Computed values

Task: estimate the HSE06 ΔSCF result for an added S atom (bonded to 2 Al at 2.21 to 2.43 Å and 2 In at 2.46 to 2.47 Å; 0.3 Å into the amorphous Al2O3 from the interface) at an O vacancy with added S (charge 0; 0.3 Å into the amorphous Al2O3 from the interface) in a stack of amorphous InGaZnO₄ capped with amorphous Al₂O₃ (remark: atoms' shifts narrowly missed their lab check; one small model of the interface; includes a wider rearrangement of the stack).
Answer: core-level S 2p3/2 binding energy (on a scale that puts the mean O 1s line of the amorphous Al2O3 at 531 eV, calibrated to one measured line of each element) 162.03 eV

Q: What does HSE06 ΔSCF on r²SCAN+rVV10 geometries give for an S atom (in CH3O3S, which has no bond to the surface; bonded to 3 O and C; accepting an H bond from N) of reacted MeSO3H (split into CH3O3S (with no bond to the surface) and H (on N)) on amorphous Si₂N₂O surface bearing 1.7 NH₂, 3.4 OH and 3.4 NH nm⁻² (coverage 0.85 per nm²) (remark: its lab check passed, but had no case like this; one small patch, and a learned potential made the glass; the surface is metastable, as it has a lower form; other products may be lower)?
A: The core-level S 2p3/2 binding energy (from the vacuum level of the adsorbate-free surface, calibrated to one measured line) is 172.68 eV.

Task: estimate the PBEsol ΔSCF on r²SCAN+rVV10 geometries result for an S atom (bonded to 2 C, and to Co of the surface) of intact adsorbed thiophene on pristine cobalt (0001) substrate (coverage 1.19 per nm²) (remark: its lab check passed, but had no case like this; at best metastable, as a reacted form is lower).
Answer: core-level S 2p3/2 binding energy (from the Fermi level, calibrated to one measured line) 163.52 eV

Q: What does RPBE ΔSCF on r²SCAN+rVV10 geometries give for an S atom (bonded to 4 F, and to Cu of the surface) of intact adsorbed SF4 on pristine copper (111) substrate (coverage 1.14 per nm²) (remark: its lab check passed, but had no case like this)?
A: The core-level S 2p3/2 binding energy (from the Fermi level, calibrated to one measured line) is 167.68 eV.

Task: estimate the PBEsol ΔSCF on r²SCAN+rVV10 geometries result for an S atom (bonded to 3 O and C) of intact adsorbed MeSO3H on pristine tungsten (110) substrate (coverage 0.88 per nm²) (remark: its lab check passed, but had no case like this; at best metastable, as a reacted form is lower).
Answer: core-level S 2p3/2 binding energy (from the Fermi level, calibrated to one measured line) 168.44 eV

Task: estimate the r²SCAN ΔSCF on r²SCAN+rVV10 geometries result for an S atom (in C2H6OSSb; bonded to H and Sb) of the adsorbed product of the step O-Sb(OEt)2* + H2S → O-Sb(OEt)(SH)* + EtOH (earlier: Sb(OEt)3 binds at O-H and loses OEt as EtOH) on SiO₂(101) (α-cristobalite, single SiOH: 4.9 nm⁻²) (coverage 0.61 per nm²) (remark: its lab check passed, but had no case like this; the product may have lower forms; less sure, as electrons probably drifted into a level that the hole pulls down).
Answer: core-level S 2p3/2 binding energy (from the vacuum level of the adsorbate-free surface, calibrated to one measured line) 168.29 eV

Q: What does HSE06 ΔSCF on r²SCAN+rVV10 geometries give for a surface S atom (bonded to 2 H and Zn; donating an H bond to Br, donating an H bond to S; level with the adsorbate-free surface's top heavy atom) beside reacted HBr (split into Br (on Zn) and H (on S)) on zinc-blende ZnS(110) with one H₂S per top-layer Zn, one third dissociated to SH + H (coverage 0.82 per nm²) (remark: its lab check passed, but had no case like this; the surface is metastable, as it has a lower form; other products may be lower)?
A: The core-level S 2p3/2 binding energy (from the vacuum level of the adsorbate-free surface, calibrated to one measured line) is 168.46 eV and the core-level S 2p3/2 binding-energy shift (relative to the substrate's own line) is 2.10 eV.

Task: estimate the PBEsol ΔSCF on r²SCAN+rVV10 geometries result for an S atom (in C2H5S; bonded to C, and to Zn of the surface; accepting an H bond from O) of reacted EtSH (split into C2H5S (on Zn) and H (on O)) on bare wurtzite ZnO(10-10) (coverage 0.75 per nm²) (remark: its lab check passed, but had no case like this; other products may be lower).
Answer: core-level S 2p3/2 binding energy (from the vacuum level of the adsorbate-free surface, calibrated to one measured line) 166.80 eV